| Compound | Symmetry | Functional | Remark | Result |
|---|---|---|---|---|
| ReSSe | P$\bar{3}$m1 | PBE+D3(BJ) | - | elastic constant C33 73.91 GPa; elastic constant C44 18.38 GPa; Poisson's ratio (Hill average) 0.266 |
| Sn$_2$CdS$_3$ | P$\bar{3}$m1 | DFT (PBE) | - | elastic constant C33 85.41 GPa; elastic constant C44 24.83 GPa |
| Li3As | P63/mmc | DFT (PBE) | - | elastic constant C33 91.21 GPa; elastic constant C44 21.31 GPa; Poisson's ratio (Hill average) 0.167; longitudinal speed of sound in a polycrystal 5.522 km/s; transverse speed of sound in a polycrystal 3.492 km/s; elastic Debye temperature 453.3 K |
| PbSi$_2$N$_4$ | I$\bar{4}$2d | GFN1-xTB (tight binding) | - | elastic constant C33 196.5 GPa; elastic constant C44 79.54 GPa; Poisson's ratio (Hill average) 0.294; longitudinal speed of sound in a polycrystal 6.053 km/s; transverse speed of sound in a polycrystal 3.271 km/s; elastic Debye temperature 467.8 K |
| 4H-SnSe2 | P63mc | PBE+D3(BJ) | - | elastic constant C33 30.77 GPa; elastic constant C44 11.91 GPa |
| chalcopyrite MgSnAs2 | I-42d | DFT (r2SCAN) | - | elastic constant C33 74.04 GPa; elastic constant C44 35.39 GPa; Poisson's ratio (Hill average) 0.297; longitudinal speed of sound in a polycrystal 4.459 km/s; transverse speed of sound in a polycrystal 2.394 km/s; elastic Debye temperature 263.3 K |
| MgHgTe$_2$ | P3m1 | r²SCAN+D4 | - | elastic constant C33 66.90 GPa; elastic constant C44 10.85 GPa; Poisson's ratio (Hill average) 0.353; longitudinal speed of sound in a polycrystal 3.140 km/s; transverse speed of sound in a polycrystal 1.497 km/s; elastic Debye temperature 154.4 K |
| SnZr$_2$WS$_8$ | P3m1 | GFN1-xTB (tight binding) | doubtful: it relaxed to a cell whose proportions differ from the given one's by over 8% | elastic constant C33 71.06 GPa; elastic constant C44 5.80 GPa |
| ZrS2 | P-3m1 | vdW-DF-cx | - | elastic constant C33 45.28 GPa; elastic constant C44 14.87 GPa |
| ZnCl$_2$ | R$\bar{3}$m | r²SCAN+D3(BJ)-ATM | - | elastic constant C33 23.80 GPa; elastic constant C44 5.38 GPa; Poisson's ratio (Hill average) 0.287 |
| GaAlAs$_2$ | P3m1 | DFT (PBE) | - | elastic constant C33 140.2 GPa; elastic constant C44 31.92 GPa; Poisson's ratio (Hill average) 0.246; Vickers hardness (empirical estimate) 5.920 GPa; longitudinal speed of sound in a polycrystal 5.184 km/s; transverse speed of sound in a polycrystal 3.010 km/s |
| InP | R$\bar{3}$m | DFT (PBEsol) | - | elastic constant C33 141.4 GPa; elastic constant C44 25.61 GPa |